We ran GGA-PBEsol on Ga₅AlN₆ (101̄0) [P31m] (thickness t = 4.8 Å) and found that its ionization energy is 5.63 eV.